First-principles data

Crystal & Space group & Functional & Result \\
\hline
triclinic NbS$_2$Br$_2$ & P$\bar{1}$, no. 2 & r²SCAN+rVV10 & shear modulus G 15.7 GPa; modulus of elasticity in tension 39.3 GPa; negative ratio of transverse to axial strain 0.26; crystal density 4.30 g/cm3; bulk modulus of elasticity 21.6 GPa; elastic anisotropy index Aᵁ 4.4 \\
La2NiInO6 & P21/c & r²SCAN+U & valence band effective density of states N$_v$ at 300 K 2.5e+19 per cm³; valence-band separation E$_{v1}$ − E$_{v2}$ within the VBM spin channel 0.61 eV; ΔE to VB top of opposite spin 0.72 eV \\
monoclinic SrRh(PO$_4$)$_2$ & C2/m, no. 12 & r²SCAN & volume 12.7 Å3/atom \\
monoclinic CdHfSiO$_5$ & C2/c, no. 15 & r²SCAN shifted to the HSE06 gap & direct absorption onset at α = 1 μm⁻¹ 4.89 eV; calculated absorption onset relative to the band gap 0.26 eV; direct absorption onset at α = 10 μm⁻¹ 6.15 eV; 589 nm absorption coefficient due to k-conserving transitions 0.00 per μm; η$_{max}$ of an ideal 0.5 μm thick solar cell (direct transitions only) 0.0 % \\
tetragonal Sc$_2$IrPt & P4/mmm, no. 123 & r²SCAN & bare conduction-electron plasma energy E$_p$ 5.99 eV; lowest bare plasma energy over all polarisations 5.12 eV; energy of the lowest plasmon mode 12.51 eV; −Re(ε)/Im(ε) at a wavelength of 633 nm 0.71; solar absorptance α$_s$ (opaque) 38 %; visible light transmission (VLT) through a 10 nm film 45 % \\
tetragonal Rb$_2$SrSnO$_4$ & I$\bar{4}$, no. 82 & r²SCAN & calculated direct band gap 3.13 eV; calculated energy gap including spin-orbit interaction 3.09 eV \\
orthorhombic Ca$_2$Pt$_4$Sn$_3$ & Cmce, no. 64 & r²SCAN & lightness in the CIE L*a*b* color space 78; CIELAB a* 4; b* value 11; chroma C* 12 \\
Ca6AgGa5 & Cmmm & r²SCAN & Ag 4d orbital occupancy per atom 9.9; DOS-weighted average of E − E$_F$ over occupied Ag 4d states -4.87 eV; Ga 4s orbital occupancy per atom 1.6; DOS-weighted average of E − E$_F$ over occupied Ga 4s states -5.83 eV; Ga 4p orbital occupancy per atom 2.8; DOS-weighted average of E − E$_F$ over occupied Ga 4p states -1.44 eV \\